DFT results

Q: What does r2SCAN+rVV10 give for Si,Sn co-doped antipolar orthorhombic Pbca HfO2 with 6.25% Si and 6.25% Sn on the cation sites (stress-free, one quasi-random Hf28Si2Sn2O64 cell)?
A: The effective CN of Si is 4.7, the mean interatomic distance from Si to its bonded neighbors is 1.767 Å, the effective CN of Hf is 6.8, the mean interatomic distance from Hf to its bonded neighbors is 2.129 Å, the effective CN of Sn is 6.7 and the mean interatomic distance from Sn to its bonded neighbors is 2.122 Å.